We ran one-shot HSE06 on r2SCAN+rVV10 orbitals and geometries on a free-standing (111) slab of polar orthorhombic (Pca21) ZrO2 with 2 cation layers (polarization along c, per 46 Å² cell: 4 H2O on each side, 1 H⁺ removed from the positive side and added to the negative side) (remark: not checked against measurements; some molecules are loosely bound and turn easily; sensitive to the arrangement of H; the k-mesh can miss a band edge) and found that its bulk-based EA of the positively polarized surface is 1.33 eV and its bulk-based EA of the negatively polarized surface is 0.68 eV.
When a free-standing (010) film of 6 cation layers cut from monoclinic (P21/c) HfO2 (with 1 H2O taken up on each face per 26 Å² cell) is calculated with r2SCAN+rVV10 (remark: not checked against measurements; sensitive to the arrangement of H; the k-mesh can miss a band edge), the electron affinity from the bulk band edge for the surface with the higher vacuum level is 2.56 eV and the bulk-based EA of the surface with the lower E_vac is 2.27 eV.
We ran one-shot HSE06 on r2SCAN+rVV10 orbitals and geometries on a free-standing (011) slab of polar orthorhombic (Pca21) Hf0.5Zr0.5O2 with 8 cation layers (adsorbed OH⁻/H⁺ pairs at 1 per 37 Å² (anion on the positive face, cation on the negative), alternately stacked Hf and Zr planes, polar direction parallel to c) (remark: not checked against measurements; sensitive to the arrangement of H; the k-mesh can miss a band edge) and found that its bulk-based EA of the positively polarized surface is 2.35 eV and its bulk-based EA of the negatively polarized surface is 1.10 eV.